{"formula": "La3Cu", "sg": "P4/mmm", "xc": "DFT-PBEsol", "density of states within about 0.2 eV of the Fermi level [states/eV per atom]": 1.282, "mean Fermi velocity [10⁵ m/s]": 3.245, "energy relative to the Pnma structure [meV/atom]": -0.38}
{"formula": "V4Co3MgO12", "sg": "Im-3", "xc": "PET-OMat-S (machine-learned potential)", "remark": "without LO-TO splitting", "top optical phonon [cm-1]": 727}
{"formula": "TlHf2C MAX phase", "case": "under uniaxial strain of -1.5% in the [0001] direction", "xc": "DFT-HSE06", "calculated band gap [eV]": 0.00}
{"formula": "HgPt2Sc", "sg": "P4/mmm", "xc": "DFT-PBEsol", "energy of formation [eV/atom]": -0.71}
{"formula": "Cd3Mg2Se3Te2", "sg": "R3m", "case": "biaxial ε∥ = -1.5%, (10-10) plane", "xc": "DFT-HSE06", "calculated smallest direct gap [eV]": 1.207}
{"formula": "Bi2MgO4", "sg": "C2/m", "case": "pressure: 1.5 GPa", "xc": "r2SCAN0+SOC", "calculated smallest direct gap [eV]": 4.314}
{"formula": "NiCoSc2O6", "sg": "P2_1/c", "xc": "DFT-r2SCAN", "largest spin moment on one atom [μB]": 0.899}
{"formula": "MoWAs2Br2", "sg": "P3m1", "case": "biaxial ε∥ = +1%, (0001) plane", "xc": "r2SCAN+rVV10", "calculated smallest direct gap [eV]": 1.008}
{"formula": "montroydite (HgO)", "case": "under uniaxial strain of -0.8% in the [010] direction", "xc": "rev-vdW-DF2", "mean electron mass [m_e]": 1.15}
{"formula": "Zr3TiO8", "sg": "Pmm2", "xc": "DFT-r2SCAN", "energy of formation [eV/atom]": -3.62}
{"formula": "Pd2IrGe4", "sg": "P-1", "xc": "DFT (LDA)", "density of states within about 0.2 eV of the Fermi level [states/eV per atom]": 0.332}
{"formula": "Y2Mg2O5", "sg": "P6_3/mmc", "case": "using the Mg2Sc2O5 cell parameters", "xc": "DFT-PBEsol", "mean electron mass [m_e]": 0.57}